First-principles data

r²SCAN+rVV10 gives one H2 molecule in amorphous ZrO2 (at one cell's bottleneck, in a ring of 4 Zr and 4 O atoms, centred 1.55 Å from the nearest atom of the undisturbed glass, closest contact H to O 1.33 Å, at the transition state) (remark: a learned potential made the glass; for the intact gas, which may also react with the glass) an atoms-in-molecules (AIM) net molecular charge of -0.02 e, an intramolecular bond length of 0.829 Å, a largest shift in position of a host atom of 0.68 Å and a glass deformation energy E_def of 0.98 eV.